First-principles data

With PBEsol+SOC, we obtain for the (001) plutonium monosilicide surface (space group Pnma, no. 62) (thickness t = 5.6 Å) a surface energy of 1.56 J/m².
Calculations on V_{Al}× in indium gallium aluminum phosphide (InGa2AlP4) (space group P3m1, no. 156) (32-site supercell) with HSE06 (remark: doubtful) yield a net spin moment of the cell of 0.500 μB and a largest spin moment on one atom of 0.075 μB.
With PET-MAD-S 1.6 (machine-learned potential), we obtain for the (100) surface of BaCu2Sb2 (space group P4/nmm) (6.9 Å film) a surface energy of 0.63 J/m².
With SOGGA, we obtain for Zr12NiSi11 (space group Imm2) a density of states within about 0.4 eV of the Fermi level of 0.453 states/eV per atom.
With HSE06, we obtain for intermetallic Y6Ag4AlGa (space group I4/mmm, no. 139) (remark: doubtful: it includes the strain energy of another functional's geometry) an energy of mixing from Y3Ag2Al and Y3Ag2Ga in the P4/mmm structure of 2.480 meV/atom.
Calculations on the (010) surface of chromium carbide (Cr3C) (space group Pnma, no. 62) (thickness t = 6.6 Å) with r²SCAN (remark: doubtful) yield a density of states within about 0.2 eV of the Fermi level of 0.707 states/eV per atom, a spin polarisation near the Fermi level of 33.44 % and a largest spin moment on one atom of 3.312 μB.
With r²SCAN, we obtain for SbAlTe3 (space group P-1) a formation energy of -0.24 eV per atom.
With LDA, we obtain for a neutral Te vacancy (site 1 of 2) in a sheet of Ta2Te2Se (30-atom cell, from the pure elements) (remark: doubtful: it includes the strain energy of another functional's geometry) a formation energy of 3.02 eV.